DFT results

Within TASK, In2P3N5 in I-4m2 (at 2 GPa) is found to have an electronic DOS in a window of about ±0.2 eV centered on the Fermi energy of 0.232 states/eV per atom.
K2BaMo2O8 in R-3m (-2% uniaxial deformation along [1-100]) was studied in BEEF-vdW, where its theoretical smallest direct gap equals 4.625 eV.
Within SevenNet-0 (machine-learned potential), SrCa3O8 in P2 is found to have a transverse wave speed cT in a polycrystalline solid of 3.250 km s⁻¹ and a ΘD (elastic) of 453.6 K.
Li2IrGa in F-43m was studied in r2SCAN, where its ρ_calc equals 8.739 g/cm3, its average nearest-neighbor distance equals 2.572 angstrom, its unit cell dimension a equals 5.941 angstrom and its ⟨dNN⟩ (Ir site, 8-fold coordination) equals 2.572 angstrom.